1. gaseous GeMe2(CH2Ph), name: (benzyl)dimethylgermanium: ωB97M-V//ωB97X-D3(BJ) (remark: not checked against measurements) adiabatic ionization energy 5.95 eV
2. Si(111) with each surface Si atom capped by one hydrogen atom, reaction Si-H* + AlCl3 → Si-AlCl2* + HCl (ligand exchange on a hydrogen-ended surface), lateral cell size 1.15 nm²: transition-state theory on HSE06-D3(BJ)//r²SCAN+rVV10 with a ωB97M-V cluster correction (remark: not checked against measurements) log10 of the rate of crossing the barrier in s⁻¹ (from the gas at 1 Torr, per free site, 100 °C) -12.7, log10 of the rate of crossing the barrier in s⁻¹ (from the gas at 1 Torr, per free site, 200 °C) -9.7, log10 of the rate of crossing the barrier in s⁻¹ (from the gas at 1 Torr, per free site, 300 °C) -7.6, log10 of the rate of crossing the barrier in s⁻¹ (from the gas at 1 Torr, per free site, 400 °C) -6.1, log10 of the rate constant of crossing the barrier in s⁻¹ (from the adsorbed state, 100 °C) -10.7, log10 of the rate constant of crossing the barrier in s⁻¹ (from the adsorbed state, 200 °C) -5.8
3. clean RuAl(110) slab, N atom (in C11H22HfN3; bonded to 2 C and Hf; one of 2 alike) of reacted HfCp(NMe2)3 (split into C11H22HfN3 (on Al and Ru) and H (on Ru)), adsorbed at an areal density of 1.00/nm²: RPBE ΔSCF on r²SCAN+rVV10 geometries (remark: its lab check passed, but had no case like this; other products may be lower; the hole is probably overscreened in this small cell) core-level N 1s binding energy (from the Fermi level, calibrated to one measured line) 397.86 eV
4. cubic gallium(III) arsenide, carbon interstitial defect, charge +1, spin 1/2, about C2v symmetry, nucleus: Ga with 1 C at 1.90 Å and 2 As at 2.36 Å, 1.9 Å from the atom with the most spin: HSE net spin on the atom (in its Voronoi cell) -0.005 electrons, net s spin on the atom (in its PAW sphere) -0.008 electrons, net p spin on the atom (in its PAW sphere) -0.018 electrons, net d spin on the atom (in its PAW sphere) 0.027 electrons
5. aluminium (space group Fm-3m), freestanding 1.83 nm thick membrane with (110) surface orientation, made, 13 monolayers: RPBE on rescaled r²SCAN geometries (remark: not checked against measurements) excess energy over the bulk crystal (0 K) 0.101 eV/atom, excess energy per nominal surface area (0 K) 0.90 J/m²
6. elementary step Ti(HI)(NH)I₃* → Ti(NH)I₃* + HI* on TiN(100) with mixed N/Ti termination: RPBE//rev-vdW-DF2 (remark: the barrier may be far too high, as the path may not begin at the reactant's lowest pose; only an estimate, as no saddle converged) activation barrier from the adsorbed reactant 0.83 eV
7. in-plane S divacancy in free-standing monolayer GaS: r²SCAN+rVV10 (remark: such values missed their lab check) transition level above valence band (0/-1) 1.67 eV, transition level below conduction band (0/-1) 1.13 eV, transition level relative to the vacuum level (0/-1) -4.82 eV, transition level above valence band (-1/-2) 2.72 eV, transition level below conduction band (-1/-2) 0.09 eV, transition level relative to the vacuum level (-1/-2) -3.77 eV
8. one Pd atom on suspended single-layer 1H-WSe₂ with a vacancy cluster of one W plus its six nearest-neighbour Se atoms: rev-vdW-DF2 on r²SCAN+rVV10 geometries (remark: not checked against measurements; the empty opening is metastable; leaving the opening costs more; this method shows no barrier at that structure) barrier to pass through the sheet from where it lands -0.01 eV
9. gaseous TeOF, name: fluorooxotellurium: PBE0-D3(BJ)//ωB97X-D3(BJ) (remark: this method's mean absolute error is over its lab check's limit) adiabatic electron affinity 1.88 eV
10. one Cu atom on an unsupported 1H-MoS₂ monolayer in which a single Mo is replaced with Nb: rev-vdW-DF2 on r²SCAN+rVV10 geometries (remark: the same calculation in r2SCAN+rVV10 missed its lab check) binding energy (at its deepest site, against the free atom, positive if bound) 3.03 eV, energy relative to the free atom (at the transition state for passing through) 1.73 eV, energy relative to an adatom on the pristine sheet (at its deepest site) -1.67 eV, energy relative to an adatom on the pristine sheet (at the transition state for passing through) 3.09 eV
11. gaseous SiFBr2I⁻, doublet, anion of: dibromofluoroiodosilane: ωB97X-D3(BJ) zero-point energy 0.147 eV, lowest harmonic wavenumber 45 cm-1, highest harmonic wavenumber 823 cm-1
12. gas-phase formation of Co(HCOO)(CO)₃ and CH₃CHCH₂ from Co(CH₂CHCH₂)(CO)₃ and HCOOH by protonolysis: r²SCAN-D4//ωB97X-D3(BJ) (remark: the same calculation in ωB97M-V missed its lab check on transition metals' reaction enthalpies) reaction enthalpy at 298 K 39.0 kJ/mol
13. rutile (titania), titanium-site vacancy, charge -1, spin 1/2, about C1 symmetry, nucleus: O with 1 O at 1.30 Å and 1 Ti at 2.24 Å, part of the defect and with the most spin: HSE (remark: this charge is never the stable one; the state is in doubt) isotropic ¹⁷O hyperfine coupling a -50.5 MHz, axial ¹⁷O hyperfine coupling b (A∥ = a + 2b) -96.1 MHz, quadrupole coupling eQVzz/h of ¹⁷O 15.8 MHz, field-gradient asymmetry η 0.78, net spin on the atom (in its Voronoi cell) 0.555 electrons, net s spin on the atom (in its PAW sphere) 0.010 electrons
14. migration of atomic fluorine out toward the stepped (321) face of molybdenum, 1.8 F nm⁻², initial state: lowest-energy site 2.15–4.3 Å deep, final state: lowest-energy site ≤ 2.15 Å deep: r²SCAN+rVV10 + harmonic transition-state theory on rescaled rev-vdW-DF2 geometries and vibrations (remark: not checked against measurements) log10 of the rate constant in s⁻¹ (200 °C) 10.9, log10 of the rate constant in s⁻¹ (300 °C) 11.2, log10 of the rate constant in s⁻¹ (400 °C) 11.5
15. Ti4O7 (space group P-1): rev-vdW-DF2 (remark: open d shells are described poorly without a U) highest phonon frequency, without LO-TO splitting 601 cm-1, zero-point energy 0.065 eV/atom, vibrational entropy at 298 K per mole of formula units 195.1 J/(mol K)
16. monolayer MoS₂ with 1.4 × 10¹⁴ cm⁻² of its sulfur atoms replaced by chlorine, A = 1.40 nm² per surface cell: r²SCAN+rVV10 shift of the vacuum level from the unmodified surface (against the potential deep in the slab) -0.09 eV
17. first transition state in the aqueous cleavage of the Si-Si bond of Si(GeH3)2(OH)-SiH3 (a cluster model of SiGe) by HF2⁻, 3 further explicit waters, etchant at 1 mol/L, associative path; at this point: Si-F forms and 2 H transfers: B3LYP-D4/C-PCM Si-Si distance (bond to the leaving group) 2.350 Å, magnitude of the imaginary frequency 112 cm-1, Si-F distance (forming bond) 2.123 Å, angle between the forming bond and the bond to the leaving group 78 degrees
18. an O vacancy in amorphous In-Ga-Zn oxide (In:Ga:Zn = 1:3:2), 168-atom sample no. 4: r²SCAN + transition-state theory (remark: a learned potential made the glass; not checked against measurements; corrected for the glass's own relaxation) activation energy of the defect's diffusivity (charge +2, 100 to 400 °C) 1.32 eV, log10 of the diffusivity's Arrhenius prefactor in cm²/s (charge +2, 100 to 400 °C) -1.2
19. (0001) GaN capped with Al₂O₃, mean line of the regular Ga atoms inside the GaN in a stack: PBEsol on HSE06 geometries (remark: one small model of the interface; the glass has partly ordered) standard deviation over atoms of the initial-state Ga 2p shift 0.05 eV
20. an O vacancy near the interface of amorphous Al2O3 on ZnO(11-20), 0.5 Å into the ZnO from interface 1, total charge 0, reaction: the O vacancy + H2 → 2 H on its cations: r²SCAN+rVV10 + transition-state theory with a kT/h prefactor (remark: one path at one site in one model; the H2 is bound to the site; not checked against measurements) log10 of the zero-point-corrected forward rate per second (at 125 °C) 5.5, log10 of the zero-point-corrected forward rate per second (at 400 °C) 8.8, log10 of the zero-point-corrected reverse rate per second (at 125 °C) -3.8, log10 of the zero-point-corrected reverse rate per second (at 400 °C) 3.3
21. gaseous Nb(OEt)4⁺, cation of: tetraethoxoniobium: ωB97M-V//ωB97X-D3(BJ) ground-state spin multiplicity 1
22. a Ge dangling bond (backed by three Ge) near the interface of nitrided GeO2 on Ge(001), 0.9 Å into the Ge from interface 1, Fermi level at the VBM of Ge, against H2 molecules: HSE (remark: one site in one model; not checked against measurements) formation energy from the H-passivated site (charge +1) 1.20 eV, formation energy from the H-passivated site (charge 0) 0.76 eV, formation energy from the H-passivated site (charge -1) 0.77 eV
23. interstitial H near the a-SiO₂/a-InGaZnO₄ interface, depth of 0.9 Å in amorphous InGaZnO₄ from interface 1, 1 O neighbor(s) in charge state +1, 2 Ga neighbor(s) in charge state -1: HSE (remark: one site in one model; shallow levels aren't counted) stable charge across the gap of amorphous InGaZnO4 1 e
24. vacuum-separated HfO₂ (100) slab containing 6 cation layers and constructed from the monoclinic structure (space group P21/c), H₂O coverage of 4 per 27 Å² on each side: r²SCAN+rVV10 (remark: not checked against measurements; some molecules are loosely bound and turn easily; sensitive to the arrangement of H; the k-mesh can miss a band edge) ionisation energy (mean of both faces) 7.62 eV, electron affinity (mean of both faces) 3.01 eV, computed band gap (counting any surface states) 4.62 eV
25. W (space group Im-3m), Ni on W's site at the top of the slip by 1/2[1-11] on (110): r²SCAN (remark: not checked against measurements; the reference site may not be converged) segregation energy (on the site nearest the fault plane, negative if bound) -0.976 eV, change in the fault energy per 1% of sites (estimated for a dilute random solution) -52.9 mJ/m²
26. HF(a) → F(a) + H(a) dissociation step on the Si-terminated TaSi₂(10-12) facet: RPBE//rev-vdW-DF2 activation barrier from the adsorbed reactant 0.40 eV, energy of the transition state relative to the gas-phase reactant 0.33 eV
27. decomposition of surface-bound CH₂CHCHCH₂ to surface-bound CH₂CHCHCH and hydrogen adatom on Rh(111): harmonic transition-state theory on rev-vdW-DF2 (remark: this method missed its lab check on barriers) log10 of the forward rate constant in s⁻¹ (200 °C) 8.8, log10 of the forward rate constant in s⁻¹ (300 °C) 9.5, log10 of the forward rate constant in s⁻¹ (400 °C) 9.9, log10 of the backward rate constant in s⁻¹ (300 °C, per site at unit coverages) 7.7, log10 of the reaction probability per collision from the gas (300 °C) 0.0
28. pair of neutral Mo and Bi atoms in vacuum, lowest electronic state found, relative to the separated-atom limit: scalar-relativistic CCSD(T) (remark: not checked against measurements) interaction energy (1.1 Å apart) 200.4 eV
29. the gas-phase ion-pair formation e⁻ + Htfac → CF3C(OH)CHCO⁻ (rearranged) + CH3⁺ + e⁻, parent molecule: trifluoroacetylacetone (enol): ωB97M-V//ωB97X-D3(BJ) (remark: not checked against measurements) thermochemical threshold energy at 0 K 10.07 eV
30. gas-phase dissociative electron attachment e⁻ + MeCpH → C5H5⁻ (SMILES [C]1=CC=CC1) + CH3, parent molecule: 1-methylcyclopentadiene: r²SCAN-D4//ωB97X-D3(BJ) (remark: not checked against measurements) thermochemical threshold energy at 0 K 3.21 eV
31. polar orthorhombic (Pca21) Hf0.5Zr0.5O2 with Y on 3.12% of the cation sites and Ta on 3.12% of the cation sites, stress-free, one quasi-random Hf15Zr15YTaO64 cell: r²SCAN+rVV10 density 8.250 g/cm³, effective polar phonon frequency 307 cm-1
32. monolayer h-BN, etch step F2(g) → F (near the surface, with no covalent bond to it) + F (on 1 B) (F2 breaking its F-F bond), 1.35 nm² cell: r²SCAN+rVV10 (remark: so low a frequency is only rough) lower bound on the transition state's imaginary frequency 198 cm-1